Simulation summary

β-Si$_3$N$_4$, point defect Va$_{N}$, charge 0, spin 1/2, on the N site with 3 Si at a mean 1.73 Å, about Cs symmetry, nucleus: N with 3 Si at 1.72 to 1.75 Å, 4.59 Å from the atom with the most spin
functional: r2SCAN on HSE06 geometries
remark: in a test radical the isotropic part was over 25% off the all-electron value
¹⁴N Fermi contact hyperfine constant: 22.0 MHz
dipolar hyperfine coupling T of ¹⁴N (A∥ = A$_{iso}$ + 2T): 3.07 MHz

GaN, Va$_{Ga}$-Al$_{Ga}$, charge 0, spin 3/2, about Cs symmetry, nucleus: N with 3 Ga at 1.91 to 1.92 Å, 3.49 Å from the atom with the most spin
functional: PBEsol on HSE06 geometries
¹⁴N Fermi contact hyperfine constant: 8.54 MHz
dipolar hyperfine coupling T of ¹⁴N (A∥ = A$_{iso}$ + 2T): 8.74 MHz
e²Qq/h (¹⁴N): 2.07 MHz
Voronoi spin population of the atom: 0.587 electrons